Simulation summary

Fe₂Co₂PtNi (P6mm), 1 + 1 superlattice
functional: PBEsol
remark: doubtful
MAE (positive for easy axis): -0.644 meV atom⁻¹
uniaxial magnetocrystalline anisotropy constant K_u (positive for easy axis): -8.926 MJ/m³